We ran GGA-PBEsol on the (10-10) surface of PtNi (R-3m) (5.4 Å thick film) and found that its surface energy is 2.3 J/m2.
We ran PBE0@PBE on Ca₂SiCO₆ (R32) and found that its calculated band gap is 6.4 eV.
When the neutral V_Br defect in a sheet of hafnium nitride bromide (HfNBr) (24-atom supercell) is calculated with GGA-PBEsol (remark: doubtful), the work function is 4.1 eV.
We ran optB88-vdW on the neutral V_Se defect in a sheet of niobium diselenide (NbSe₂) (biaxially strained in plane by +2.4%, supercell of 36 atoms, niobium-rich) (remark: doubtful: it includes the strain energy of another functional's geometry) and found that its formation energy is 0.6 eV.